## gaseous ZnFCl, name: chlorofluorozinc
G0W0@ωB97X-D3(BJ)//ωB97X-D3(BJ) results
remark: not checked against measurements
E$_B$ of occupied level 8 (numbered from the HOMO, degenerate levels grouped): 35.2 eV

## A-type lanthana, vacancy-mediated calcium diffusion on the lanthanum sublattice, path: the lowest for long-range travel within one plane, charge -4
DFT-r2SCAN results
remark: the pair may not be bound; a rival form or path lies close; not checked against measurements
ΔP$_{min}$, lowest principal value of the transition-state elastic dipole tensor less the orientational average of the ground-state one (P > 0 for expansion): 0.4 eV
middle eigenvalue of ΔP = P$_{saddle}$ − ⟨P$_{ground}$ state⟩, with ⟨ ⟩ the average over orientations (positive for lattice expansion): 6.2 eV
maximum eigenvalue of the elastic dipole difference P$_{saddle}$ − ⟨P$_{gs}$⟩, with ⟨ ⟩ the average over orientations (positive = expansive): 17.4 eV

## wurtzite beryllia (P6$_3$mc), defect pair of a missing beryllium atom and a hydrogen interstitial, charge 0, C1 symmetry, atom: the defect's H, with 1 O as neighbours
DFT-r2SCAN results
remark: a nearby empty level may soften the modes too much
highest local vibrational mode (LVM) frequency with only this atom allowed to move: 3266 cm-1
Einstein wavenumber along the intermediate principal axis (all other atoms fixed): 1004 cm-1
Einstein wavenumber along the softest principal axis (all other atoms fixed): 814 cm-1

## α-Al$_2$O$_3$(0001) chlorinated to 5.1 terminal Cl and 5.1 bridging OH per nm², N atom (in C6H18N3Zr; bonded to 2 C and Zr, and to Al of the surface) of the adsorbed product of the step O-H* + Zr(NMe2)4 → O-Zr(NMe2)3* + HNMe2, surface coverage 0.73 nm⁻²
HSE06 ΔSCF on r2SCAN+rVV10 geometries results
remark: not checked against measurements; the product may have lower forms
N 1s core-level shift relative to N bonded to 2 C and Zr in gas-phase Zr(NMe2)4: 3.07 eV

## NH2 adsorbed on Ru(10-15) precovered with 1.2 dmbd per nm², 1.69 nm² cell, dmbd: 2,3-dimethylbutadiene
r2SCAN+rVV10//rev-vdW-DF2 results
remark: the same calculation in rev-vdW-DF2 missed its lab check on clean surfaces; the clean surface's cell may differ in width
ΔE$_{ads}$ relative to the clean surface (positive = weaker adsorption): 0.01 eV

## AlN:Mg,Sn (8.33 and 8.33 cat%, respectively), layered hexagonal structure with the layers fixed flat, zero pressure, one Al$_{40}$Mg$_4$Sn$_4$N$_{48}$ SQS
DFT-PBEsol results
remark: not checked against measurements
lattice constant a: 3.351 Å
c-axis lattice parameter: 4.251 Å

## zircon-type ZrSiO$_4$, missing oxygen atom, net magnetization 0 μB (q = +2), 1 μB (q = +1)
HISS results
remark: one charge is never the lowest (negative U); one vibration describes it poorly; such values missed their lab check
S$_{HR}$ in charge state +2, from the geometry of charge state +1: 37
effective phonon energy ħΩ in charge state +2, along the +2/+1 configuration coordinate: 76 meV
S$_{HR}$ in charge state +1, from the geometry of charge state +2: 35
effective phonon energy ħΩ in charge state +1, along the +2/+1 configuration coordinate: 46 meV
luminescence band width at 0 K for capture of a hole by the defect with charge +1: 0.60 eV

## AlP (F-43m) with C on 3.12% of the P sites (7.6×10²⁰ cm⁻³), periodic array of neutral dopants, at the undoped r2SCAN lattice, no spin-orbit coupling
DFT-r2SCAN results
remark: not checked against measurements
shift of the valence band maximum on doping, referenced to the host atomic cores: 0.076 eV
spectral weight retained by the valence band edge: 99 %
C contribution to the valence band maximum: 2.3 %
CBM shift upon doping, with host-core alignment: 0.065 eV
unfolded weight at the conduction band edge E$_c$: 99 %
C character at the bottom of the conduction band: 0.8 %

## As on Si's site near the interface of SiO2 on Si0.75Ge0.25(001) strained to Si, 1.2 Å into the amorphous SiO2 from interface 1, at a site bonded to 4 O
TASK results
remark: one site in one model; shallow levels aren't counted; includes a wider rearrangement of the stack; the defect moves or rebonds away from this site
stable defect charge at E$_F$ − E$_V$ = 0, with E$_V$ that of Si$_{0.75}$Ge$_{0.25}$: 1 e
charge state with the lowest formation energy for E$_F$ at the CBM of Si$_{0.75}$Ge$_{0.25}$: -1 e

## interstitial Mn atom in porous organosilicate glass (SiCOH) with two methyls per three Si atoms, defect charge +1, ensemble average over cells
PBEsol on r2SCAN geometries results
remark: not checked against measurements; the glass is a bond-switching model; a lower path may be missing
energy barrier to migrate 10 Å from the most stable site: 0.76 eV

## gas-phase reaction MoH2Cp2 + Si(OCH3)(OSiH3)3 → MoH(OSi(OSiH3)3)Cp2 + CH4, second reactant: a molecular model of a methoxy group; surface modeled: silica
ωB97M-V//ωB97X-D3(BJ) results
ratio of the Eckart tunneling-corrected to the uncorrected rate constant for the highest TS at 100 °C: 2.6
ratio of the Eckart tunneling-corrected to the uncorrected rate constant for the highest TS at 200 °C: 1.7
ratio of the Eckart tunneling-corrected to the uncorrected rate constant for the highest TS at 300 °C: 1.4
ratio of the Eckart tunneling-corrected to the uncorrected rate constant for the highest TS at 400 °C: 1.3

## gaseous InF3, name: indium trifluoride
binary-encounter-Bethe (BEB) theory on G0W0 levels//ωB97X-D3(BJ) results
remark: not checked against measurements
total electron-impact ionization cross section Q$_{ion}$(15 eV): 0.0686 Å²
total electron-impact ionization cross section Q$_{ion}$(20 eV): 1.26 Å²
total electron-impact ionization cross section Q$_{ion}$(30 eV): 3.31 Å²
total electron-impact ionization cross section Q$_{ion}$(50 eV): 5.81 Å²
total electron-impact ionization cross section Q$_{ion}$(70 eV): 6.91 Å²
total electron-impact ionization cross section Q$_{ion}$(100 eV): 7.45 Å²

## the aqueous cleavage of the Si-O bond of Si(OH)3-OSi(NH2)3 (a cluster model of silicon oxynitride) by F⁻, 3 further explicit waters, etchant at 1 mol/L, associative path
PBE0-D3(BJ)/SMD//B3LYP-D4 results
remark: this method missed its lab check
Δ‡G at 25 °C (greatest increase from the reactants or any preceding local minimum): 58.3 kJ mol⁻¹
log10 of the reaction rate per bond in 1/s from the Eyring equation at 25 °C with 1 M etchant: 2.6

## reactant complex of the gas-phase reaction Hf(CH3O)(MeCp)2(CH3) + cyclo[OSiH2OSiH2OSiH2] → Hf(OSiH2OSiH2OSiH2OCH3)(MeCp)2(CH3), singlet; second reactant: a molecular model of a siloxane ring of three Si; surface modeled: silica
r2SCAN-D4//ωB97X-D3(BJ) results
remark: not checked against measurements
H − H(separated reactants) at 298 K: -14.3 kJ mol⁻¹

## tetragonal (P42/nmc) Hf0.5Zr0.5O2 with Zn on 3.12% of the cation sites and compensating vacancies on 1.56% of the O sites, clamped to the polar phase's (111) plane at +2% biaxial strain, in its own lowest orientation, one quasi-random Zr16Hf15ZnO63 cell
r2SCAN+rVV10 results
remark: the tetragonal cell is distorted, and is tetragonal only on average
effective coordination number (ECN) of Zn: 3.6
average bond length of Zn: 1.970 Å
effective coordination number (ECN) of Hf: 6.5
average bond length of Hf: 2.126 Å
effective coordination number (ECN) of Zr: 6.4
average bond length of Zr: 2.143 Å

## an N dangling bond (backed by two Si) with added F near the interface of Si2N2O on Si(001), 4.6 Å into the amorphous Si2N2O from interface 1
HISS results
remark: one site in one model; the site was built around H, so may be tight; a lower structure may be missing; not checked against measurements
E$_b$(F) at constant q = 0 (vs. free F atom, E$_b$ > 0 means bound): 2.53 eV
E$_{bind}$ (isolated F atom reference, E$_F$ = E$_{VBM}$(Si), > 0 if bound): 2.47 eV
F detachment energy to a free atom (electron chemical potential at Si midgap, positive if bound): 1.77 eV
BE relative to gas-phase atomic F (E$_C$ − E$_F$ = 0 in Si, positive = favorable binding): 1.07 eV